Computed values

Task: estimate the r2SCAN meta-GGA result for Ti₄Bi₂SbAs₅ in Pm, monoclinic.
Answer: DOS within ~0.4 eV of EF 0.315 states/eV per atom, frequency of the highest optical mode at Γ in the computed cell 308.6 cm-1 and E_mix (ref. Ti₂BiSb₃ and Ti₂BiAs₃, both Fmm2) 6.519 meV/atom

Q: What does MS-PBEl give for TaHf₂AlB₈ in P6/mmm, hexagonal?
A: The DOS within ~0.4 eV of EF is 0.175 states/eV per atom.

Q: What does DFT-LDA give for TaTiW₈ in P1̄, triclinic?
A: The DOS within ~0.4 eV of EF is 0.504 states/eV per atom.

Q: What does r2SCAN meta-GGA give for CaCo₂SiP in Fmm2, orthorhombic?
A: The DOS within ~0.4 eV of EF is 0.576 states/eV per atom.